DFT results

Calculations on monolayer CuLaP2S6 in the CuInP2S6 structure (in a form with no polar shift, on its own relaxed lattice) with LDA (remark: not checked against measurements) yield a relative energy with respect to the polar structure of 271.82 meV per 10-atom cell.